DFT results

[r2SCAN] BaCdMnZn₂As₂O₂ (I4mm): volume = 17.8 Å³/atom